A surface Ti atom (bonded to 5 O, and to F of the adsorbate; 1.6 Å below the adsorbate-free surface's top heavy atom; one of 2 alike) beside intact adsorbed ClF3 on hydroxylated anatase TiO2(001), with 4.7 terminal OH per nm² (coverage 0.78 per nm²) was studied in PBEsol ΔSCF on r²SCAN+rVV10 geometries (remark: its lab check passed, but had no case like this; the real surface's full reconstruction is left out; partly dissociated, with a bond stretched by over 18%; less sure for a transition metal in a compound), where its core-level Ti 2p3/2 binding-energy shift (relative to the substrate's own line) equals 0.12 eV.